Calculated properties

scandium thiophosphate (space group P-1, #2), -0.75% biaxial strain in the (001) plane by LDA => hole effective mass (harmonic mean over directions) 1.203 m_0
Si3C4 (space group C2/m) by r²SCAN => hole effective mass (harmonic mean over directions) 0.433 m_0
C32H34N2O2S2 (space group P-1, #2) by PBEsol+D3(BJ) (remark: doubtful: the cell isn't fully relaxed) => hole effective mass (harmonic mean over directions) 8.236 m_0
ZrTeSe4 (space group C2/m, #12), -1.5% biaxial strain in the (100) plane by rev-vdW-DF2 => hole effective mass (harmonic mean over directions) 0.145 m_0, strain-induced change in total energy 4.276 meV atom⁻¹, average in-plane stress (tensile positive) -1.720 GPa
C16H48Ge4Al2P2 (space group P-1) by SOGGA (remark: doubtful) => hole effective mass (harmonic mean over directions) 3.431 m_0
Mg2TaN3 (space group C2/c), +1.5% uniaxial strain along [010], other dimensions held by GGA-PBEsol => hole effective mass (harmonic mean over directions) 0.592 m_0, strain-induced change in total energy 1.562 meV atom⁻¹, σ (uniaxial, tension positive) 2.910 GPa
CaGeAs2O8 (space group C2/m, #12) by AM05 (remark: doubtful) => hole effective mass (harmonic mean over directions) 1.964 m_0
C4H4TlI3N2 (space group P-1, #2), -1.5% uniaxial strain along [010] by r2SCAN+D3(BJ) (remark: doubtful) => hole effective mass (harmonic mean over directions) 3.044 m_0
potassium niobate (space group Amm2, #38), +1.5% shear strain between [001] and [100] by mBJ (remark: doubtful) => hole effective mass (harmonic mean over directions) 1.950 m_0
Cs2Na2ZrSe4 (space group C222, #21) by r²SCAN => hole effective mass (harmonic mean over directions) 1.430 m_0
C5H5N3S (space group P-1) by MS1 (remark: doubtful) => hole effective mass (harmonic mean over directions) 5.328 m_0
C7H8S (space group P2_1, #4) by EV93 => hole effective mass (harmonic mean over directions) 5.772 m_0